According to r2SCAN, YScO₂S [#99] has an effective LO phonon energy ħω_LO of 59 meV.

According to r2SCAN, Sr₂PtSnO₆ [#14] has an effective LO phonon energy ħω_LO of 55 meV.

According to r2SCAN, Lu₄Hf₃O₁₂ [#2] has an effective LO phonon energy ħω_LO of 70 meV.

At the r2SCAN+rVV10 and r2SCAN level, ordered MgTe₀.₅S₀.₅ [#160] shows an effective LO phonon energy ħω_LO of 43 meV.

At the r2SCAN level, ZrNF [#166] shows an effective LO phonon energy ħω_LO of 68 meV.

At the r2SCAN level, TlAgV2O6 [C2/c] shows an effective LO phonon energy ħω_LO of 34 meV.

According to r2SCAN, GeRuSe [#31] has an effective LO phonon energy ħω_LO of 30 meV.

According to r2SCAN+rVV10 and r2SCAN, CsErCdTe3 [Cmcm] has an effective LO phonon energy ħω_LO of 16 meV.